Calculated properties

CuAlTe2 (space group I-42d); HSE06+D3, of the electrons alone, at long wavelengths; birefringence 0.008; refractive index 2.777; vs observed: refractive index = 3.3 (chalcopyrite)
Cu2ZnSiTe2S2 (space group C2); r2SCANh, of the electrons alone, at long wavelengths; birefringence 0.127; refractive index 2.803
SiO₂ (space group I4̄3m, no. 217); r2SCAN, of the electrons alone, at long wavelengths; birefringence 0.000; refractive index 1.372; vs observed: SiO2 (amorphous): refractive index = 1.458 (visible); SiO2 (quartz (amethyst), P3121): size of the birefringence = 0.009 (single crystal)
rhombohedral TiBaO₃ (space group R3m, no. 160); r2SCAN, of the electrons alone, at long wavelengths; birefringence 0.111; refractive index 2.286; vs observed: TiBaO3 (P4mm): size of the birefringence = 0.064 (single crystal, at 600 nm); TiBaO3 (phase not stated): refractive index = 2.42 (at 632.8 nm, above the Curie temperature)